compound & symmetry & system & functional & remark & result \\
\hline
VPd3 & P63/mmc & In substituting for Pd, 1 in 18 & PBEsol+DMFT & - & largest screened d-shell local moment in the paramagnetic phase 1.878 Bohr magnetons; largest instantaneous d-shell magnetic moment 2.550 Bohr magnetons \\
Mn5B2Ge & Fmmm & - & PBEsol+DMFT & - & largest screened d-shell local moment in the paramagnetic phase 1.278 Bohr magnetons; largest instantaneous d-shell magnetic moment 2.240 Bohr magnetons \\
Mn2Al & Fmmm & - & PBEsol+DMFT & - & largest screened d-shell local moment in the paramagnetic phase 0.356 Bohr magnetons; largest instantaneous d-shell magnetic moment 2.005 Bohr magnetons; effective mass enhancement 1.472 \\
CaMnCl6 & - & 2D slab & PBEsol+DMFT & - & largest screened d-shell local moment in the paramagnetic phase 3.198 Bohr magnetons; largest instantaneous d-shell magnetic moment 3.413 Bohr magnetons \\
Fe3Ge & Pm-3m & (311) surface, 4.3 Å film & PBEsol+DMFT & doubtful: the cells may differ in a second way, such as a distortion that only some of them made, so their differences needn't come from the stated change & largest screened d-shell local moment in the paramagnetic phase 2.193 Bohr magnetons; largest instantaneous d-shell magnetic moment 2.531 Bohr magnetons \\
cubic Co3Al & Fm-3m & Ir_Co center (next to 4 Al and 4 Co), 1 out of 24 & PBEsol+DMFT & - & largest screened d-shell local moment in the paramagnetic phase 1.600 Bohr magnetons; largest instantaneous d-shell magnetic moment 1.872 Bohr magnetons \\
rhombohedral MgMn2F6 (10-11) surface & R-3 & t_film = 9.2 Å & PBEsol+DMFT & - & largest screened d-shell local moment in the paramagnetic phase 4.922 Bohr magnetons; largest instantaneous d-shell magnetic moment 4.930 Bohr magnetons \\
trigonal SrMn2Sb2 & P-3m1 & Te_Sb center, 1 out of 12 & PBEsol+DMFT & - & largest screened d-shell local moment in the paramagnetic phase 4.742 Bohr magnetons; largest instantaneous d-shell magnetic moment 4.771 Bohr magnetons \\
tetragonal SrNbNO2 & I4cm & - & PBEsol+DMFT & - & largest screened d-shell local moment in the paramagnetic phase 0.043 Bohr magnetons; largest instantaneous d-shell magnetic moment 1.455 Bohr magnetons \\
HfTaTi2Se8 & C2/m & sheet, 1 layer & PBEsol+DMFT & - & largest screened d-shell local moment in the paramagnetic phase 0.127 Bohr magnetons; largest instantaneous d-shell magnetic moment 1.485 Bohr magnetons; effective mass enhancement 1.097 \\
orthorhombic V12AuSi3 & Pmmm & Ta_V center (site 4 of 5), 1 out of 24 & PBEsol+DMFT & - & largest screened d-shell local moment in the paramagnetic phase 0.416 Bohr magnetons; largest instantaneous d-shell magnetic moment 1.924 Bohr magnetons \\
monoclinic SrCu2O3 & P2/m & - & PBEsol+DMFT & - & largest screened d-shell local moment in the paramagnetic phase 0.796 Bohr magnetons; largest instantaneous d-shell magnetic moment 0.921 Bohr magnetons \\
Fe2Co5RuGa8 & I4/mmm & - & PBEsol+DMFT & - & largest screened d-shell local moment in the paramagnetic phase 1.500 Bohr magnetons; largest instantaneous d-shell magnetic moment 2.147 Bohr magnetons; effective mass enhancement 2.876 \\
rhombohedral TaW2Mo2 (0001) surface & R-3m & t_film = 4.6 Å & PBEsol+DMFT & - & largest screened d-shell local moment in the paramagnetic phase 0.154 Bohr magnetons; largest instantaneous d-shell magnetic moment 1.775 Bohr magnetons; effective mass enhancement 1.077 \\
tetragonal Co3Pt4Ni & I4/mmm & neutral Ni_Co center (next to 4 Ni and 8 Pt), 32-atom simulation cell & PBEsol+DMFT & - & largest screened d-shell local moment in the paramagnetic phase 1.548 Bohr magnetons; largest instantaneous d-shell magnetic moment 1.894 Bohr magnetons \\
orthorhombic ZrW2MoS8 & Pmm2 & - & PBEsol+DMFT & - & largest screened d-shell local moment in the paramagnetic phase 0.000 Bohr magnetons; largest instantaneous d-shell magnetic moment 1.737 Bohr magnetons; effective mass enhancement 1.008 \\
orthorhombic FePd2Ni5 & Pbam & neutral Ni_Fe center, 32-atom simulation cell & PBEsol+DMFT & - & largest screened d-shell local moment in the paramagnetic phase 2.781 Bohr magnetons; largest instantaneous d-shell magnetic moment 2.930 Bohr magnetons \\
VMo2NbS8 & Cm & neutral Mo vacancy (site 2 of 2), 24-atom cell & PBEsol+DMFT & - & largest screened d-shell local moment in the paramagnetic phase 0.312 Bohr magnetons; largest instantaneous d-shell magnetic moment 1.811 Bohr magnetons \\
orthorhombic Pr2Ni2ON3 & Fmmm & - & PBEsol+DMFT & - & largest screened d-shell local moment in the paramagnetic phase 0.077 Bohr magnetons; largest instantaneous d-shell magnetic moment 1.028 Bohr magnetons; effective mass enhancement 1.114 \\
tetragonal FePd5Sb & P4/mmm & Co_Fe center, 1 out of 4 & PBEsol+DMFT & - & largest screened d-shell local moment in the paramagnetic phase 3.005 Bohr magnetons; largest instantaneous d-shell magnetic moment 3.100 Bohr magnetons \\
tetragonal MnFeSn4 & I422 & Re_Mn center, 1 out of 4 & PBEsol+DMFT & - & largest screened d-shell local moment in the paramagnetic phase 3.002 Bohr magnetons; largest instantaneous d-shell magnetic moment 3.273 Bohr magnetons \\
tetragonal Fe5Co3 & P4/mmm & - & PBEsol+DMFT & - & largest screened d-shell local moment in the paramagnetic phase 2.265 Bohr magnetons; largest instantaneous d-shell magnetic moment 2.592 Bohr magnetons \\
trigonal VPt3Se5Te3 & P3m1 & In_Pt center (site 3 of 3), 1 out of 9 & PBEsol+DMFT & - & largest screened d-shell local moment in the paramagnetic phase 1.948 Bohr magnetons; largest instantaneous d-shell magnetic moment 2.467 Bohr magnetons \\
trigonal CrRhAs & P31m & - & PBEsol+DMFT & not the ground state & largest screened d-shell local moment in the paramagnetic phase 3.845 Bohr magnetons; largest instantaneous d-shell magnetic moment 4.016 Bohr magnetons \\